First-principles data

r2SCAN on r2SCAN+rVV10 geometries run on O(2×1)/Mo(110) with threefold-hollow adsorption at θ_O = 0.5, surface Mo atom (bonded to 2 O and 10 Mo, and to O of the adsorbate; 1.1 Å below the adsorbate-free surface's top heavy atom) beside intact adsorbed AlMe2(OiPr), coverage 0.89 per nm² (remark: at best metastable, as a reacted form is lower) finished: Bader charge on Mo in the ground state = 0.71 e, Bader charge of Mo with the core hole (hole charge included) = 0.25 e
r2SCAN on r2SCAN+rVV10 geometries run on gaseous hexacarbonylmolybdenum (Mo(CO)6), Mo atom (bonded to 6 C), isolated molecule finished: Bader charge on Mo in the ground state = 1.39 e, Bader charge of Mo with the core hole (hole charge included) = 1.11 e
r2SCAN on r2SCAN+rVV10 geometries run on bare, unpassivated (-111) surface of the monoclinic polymorph of HfO2, Mo atom (in F5Mo; bonded to 5 F, and to 2 O of the surface) of reacted MoF6 (split into F5Mo (on Hf and O) and F (on Hf)), coverage 0.76 per nm² (remark: other products may be lower; less sure, as electrons probably drifted into a level that the hole pulls down) finished: Bader charge of Mo with the core hole (hole charge included) = 2.70 e, number of electrons gained by the adsorbate on core-hole formation from Bader analysis, which overestimates the charge transfer = 0.81
r²SCAN run on interstitial Mo impurity in hydrogenated silicon nitride dielectric (amorphous SiN:H, [H] = 20 at.%), charge +1, mean over cells' lowest sites (remark: the glass is a bond-switching model) finished: electrons lost by Mo according to Bader charge analysis = 1.54 e, net spin moment = 3 μB